Computed values

Within DFT (LDA), GaAlP2 (P3m1) (remark: doubtful: it includes the strain energy of another functional's geometry) is found to have a formation energy from the elements of -0.49 eV per atom. Within TPSS, orthorhombic Fe$_{3}$CoPt$_{4}$Ni$_{4}$ (Pmm2, No. 25) (remark: doubtful: it includes the strain energy of another functional's geometry) is found to have a formation energy from the elements of -0.13 eV per atom. Within PBE+U, triclinic RbS$_{2}$VO$_{7}$ (P1, No. 1) is found to have a formation energy from the elements of -2.12 eV per atom. trigonal Sr$_{3}$Nb$_{2}$HfO$_{9}$ (P-3m1, No. 164) was studied in WC (remark: doubtful: it includes the strain energy of another functional's geometry), where its formation energy from the elements equals -3.08 eV per atom. Within DFT-PBE, hexagonal SrZrRu$_{6}$Si$_{4}$ (P6/mmm, No. 191) (remark: doubtful: it includes the strain energy of another functional's geometry) is found to have a formation energy from the elements of -0.43 eV per atom. Within MACE-MPA-0 (machine-learned potential), orthorhombic Pb$_{2}$BiTaO$_{6}$ (Pmm2, No. 25) (remark: doubtful: it includes the strain energy of another functional's geometry) is found to have a formation energy from the elements of -1.85 eV per atom. rhombohedral Mg$_{5}$S$_{2}$Se$_{2}$Te (R3m, No. 160) was studied in PET-OMat-S (machine-learned potential), where its formation energy from the elements equals -1.21 eV per atom. orthorhombic HfTi$_{3}$Si$_{8}$ (Amm2, No. 38) was studied in WC (remark: doubtful: it includes the strain energy of another functional's geometry), where its formation energy from the elements equals -0.62 eV per atom. Within optB88-vdW, Na6ZnGe2 (C2/m) is found to have a formation energy from the elements of -0.17 eV per atom. Within DFT-PBE, tetragonal La$_{2}$NiAlO$_{6}$ (P4/mmm, No. 123) is found to have a formation energy from the elements of -2.73 eV per atom. A 2D sheet of TaIrTe$_{4}$ was studied in PET-OMat-S (machine-learned potential), where its formation energy from the elements equals -0.37 eV per atom. monoclinic Ge$_{3}$Se$_{2}$O$_{4}$ (C2, No. 5) was studied in WC, where its formation energy from the elements equals -0.94 eV per atom. cubic Tb$_{4}$V$_{2}$C (Fd-3m, No. 227) was studied in DFT-PBE, where its formation energy from the elements equals 0.23 eV per atom. Within DFT-PBEsol, rhombohedral Sn$_{5}$Ge$_{4}$Pb (R3m, No. 160) is found to have a formation energy from the elements of 0.11 eV per atom. ScTaInC (P-6m2) was studied in DFT-PBE (remark: doubtful: it includes the strain energy of another functional's geometry), where its formation energy from the elements equals -0.56 eV per atom. rhombohedral AlIn$_{3}$O$_{6}$ (R3, No. 146) was studied in SevenNet-0 (machine-learned potential), where its formation energy from the elements equals -1.91 eV per atom. tetragonal SrAu$_{2}$O$_{4}$ (I4$_{1}$/a, No. 88) was studied in DFT (LDA), where its formation energy from the elements equals -1.41 eV per atom. Within DFT-PBEsol, Sn3Ge3Si2 (P3m1) (remark: doubtful: it includes the strain energy of another functional's geometry) is found to have a formation energy from the elements of 0.10 eV per atom. Within DFT-PBE, tetragonal CuGaTi$_{2}$Se$_{6}$ (P4/mmm, No. 123) is found to have a formation energy from the elements of -0.24 eV per atom. PbSnNCl (R3m) was studied in PET-MAD-S 1.6 (machine-learned potential), where its formation energy from the elements equals -0.12 eV per atom. trigonal Pb$_{4}$Nb$_{2}$O$_{9}$ (P-3m1, No. 164) was studied in RPBE (remark: doubtful: it includes the strain energy of another functional's geometry), where its formation energy from the elements equals -1.67 eV per atom. Within SevenNet-0 (machine-learned potential), trigonal Ca$_{2}$PbF$_{6}$ (P-3m1, No. 164) is found to have a formation energy from the elements of -3.37 eV per atom. zinc-blende GeC (F-43m, No. 216) was studied in DFT-PBEsol, where its formation energy from the elements equals 0.36 eV per atom. AlLuO3 (P3m1) was studied in DFT-PBEsol, where its formation energy from the elements equals -3.08 eV per atom.